{"formula": "BaCrSeO6", "sg": "C2", "xc": "r2SCAN", "hole effective mass along [010] [m₀]": 5.8, "effective mass of holes in a direction inclined at 7° to [10−1] [m₀]": 9.2, "hole effective mass along [101] [m₀]": 14}
{"formula": "RbBi(SO4)2", "sg": "R-3", "xc": "r2SCAN", "hole effective mass in the ab plane [m₀]": 7.1, "hole effective mass along [001] [m₀]": 6.8}
{"formula": "VF4", "sg": "Pmna", "xc": "r²SCAN+U+rVV10", "a-axis hole effective mass [m₀]": 3.8, "hole effective mass along [001] [m₀]": 46}
{"formula": "RbHf2Br9", "sg": "P2/c", "xc": "r²SCAN+rVV10", "hole effective mass at 16° from the a axis [m₀]": 2.9, "hole effective mass along [010] [m₀]": 4.4, "hole mass 16° off the ab-plane normal [m₀]": 8.2}
{"formula": "YScO2(O2)", "sg": "Cm", "xc": "r2SCAN", "hole effective mass along a* [m₀]": 1.1, "hole effective mass along [010] [m₀]": 2.6, "hole effective mass along [001] [m₀]": 8.8}
{"formula": "InCmBr6", "sg": "C2", "xc": "r²SCAN+rVV10", "hole mass 12° off the ab-plane normal [m₀]": 0.82, "hole effective mass at 12° from the a axis [m₀]": 4.1, "hole effective mass along [010] [m₀]": 6.8}
{"formula": "Cs2CuICl6", "sg": "I4/mmm", "xc": "r²SCAN+rVV10", "hole effective mass in the ab plane [m₀]": 0.35, "hole effective mass along [001] [m₀]": 8.3}
{"formula": "K3PbIrO6", "sg": "R-3c", "xc": "r2SCAN", "hole effective mass in the ab plane [m₀]": 21, "hole effective mass along [001] [m₀]": 0.22}
{"formula": "Na2ZrSeS2", "sg": "C2/m", "xc": "r2SCAN", "hole effective mass along a* [m₀]": 0.58, "hole effective mass along [010] [m₀]": 0.92, "hole effective mass along [001] [m₀]": 1.8}
{"formula": "Tl2CaF8", "sg": "C2/m", "xc": "r2SCAN", "effective mass of holes in a direction inclined at 14° to [10−1] [m₀]": 3.0, "hole effective mass along [010] [m₀]": 7.8, "effective mass of holes in a direction inclined at 16° to [101] [m₀]": 25}
{"formula": "C12H8CuN10", "sg": "P21/c", "xc": "r²SCAN+rVV10", "hole effective mass along [001] [m₀]": 34}
{"formula": "Cm2GeCl2", "sg": "P-3m1", "xc": "r²SCAN+rVV10", "hole effective mass in the ab plane [m₀]": 0.90, "hole effective mass along [001] [m₀]": 26}